Simulation summary

W Σ7 (321)[1̄11] symmetric tilt GB (bcc) containing Si, preferred interstitial site, areal solute density 1/0.94 nm⁻²; r2SCAN meta-GGA (remark: this method missed its lab check); segregation energy relative to a substitutional site in bulk W (negative = favorable segregation): -0.91 eV